* oxygen vacancy (V_O) close to the interface between amorphous ZrO$_{2}$ and amorphous SiO$_{2}$, 0.3 Å deep in a-ZrO$_{2}$, measured from interface 1: HSE (remark: one site in one model; the glass itself may hold the carrier; this method missed its lab check) transition level above valence band of amorphous ZrO2 (0/-1) 4.71 eV, transition level above valence band of amorphous ZrO2 (-1/-2) 4.77 eV
* O interstitial near the amorphous ZrO$_{2}$/amorphous Al$_{2}$O$_{3}$ interface, 2.7 Å deep in the a-ZrO$_{2}$ layer measured from interface 1, with bonds to 1 Al and 1 O when charged +2, and to 3 Al when charged -2: HSE (remark: one site in one model; includes a wider rearrangement of the stack; the defect moves or rebonds away from this site; not converged with the cell's size; its depth differs with its charge; this method missed its lab check) transition level above valence band of amorphous ZrO2 (0/-2) 1.76 eV, transition level below conduction band of amorphous ZrO2 (0/-2) 3.30 eV, transition level above valence band of amorphous Al2O3 (0/-2) 1.81 eV, transition level below conduction band of amorphous Al2O3 (0/-2) 3.63 eV